Simulation summary

r²SCAN+rVV10 gives potassium tribromide (space group Pbca) a volumetric mass density of 3.52 g/cm^3, a formation energy ΔE_cp relative to the most competing phases of 13 meV per atom and a cohesive energy (E_coh) of 2.37 eV/atom.
crystal optics for second-harmonic generation (r²SCAN+rVV10's bands, shifted to HSE06's gap) predicts that Cs2LiVO4 (space group Pmn2_1) (wavelength: 1064) has a double refraction for 1064 nm light of 0.015 and a minimum phase-matchable second-harmonic wavelength λ_SH of 771 nm.
r²SCAN+rVV10 predicts that Mg3SnO (space group Pm-3m) has a formation energy of -1.17 eV/atom.
r2SCAN gives Ni3Al7 (space group Im-3m) a theoretical energy gap of 0.00 eV.
r²SCAN, averaged at 300 K predicts that Gd2S3-type Y2O3 (space group Pnma) has a ⟨m_h*⟩ of 2.61 mₑ.
r²SCAN+rVV10 gives LuBiTe (space group P4/nmm) a formation energy of -1.02 eV/atom.
r2SCAN gives NaAcTi2O6 (space group Amm2) a formation energy of -3.34 eV/atom.
r²SCAN+rVV10 predicts that Sc2Cr4InGa (space group R-3m) has an electron density-of-states effective mass of 3.04 mₑ, an electron effective mass in the lightest direction of 0.77 mₑ, an electron effective mass in the heaviest direction of 0.77 mₑ, a CB to CB+1 separation ΔE at the CBM k-point of 0.38 eV, a m*_DOS,h of 1.36 mₑ and a hole effective mass in the lightest direction of 0.77 mₑ.